Mg2ScAl3O8 (space group Cm, no. 8) / DFT (r2SCAN) / ΔEf: -3.21 eV atom⁻¹
Ni2Ta4S11O (space group Cm, no. 8) / DFT (r2SCAN) / ΔEf: -0.96 eV atom⁻¹
Ga2AlPSb2 (space group Imm2, no. 44) / hybrid DFT (HSE06) (remark: doubtful: it includes the strain energy of another functional's geometry) / ΔEf: -0.32 eV atom⁻¹
Ba2ScFeO6 (space group Fm-3m, no. 225) / AM05 (remark: not the ground state; doubtful: it includes the strain energy of another functional's geometry) / ΔEf: -2.69 eV atom⁻¹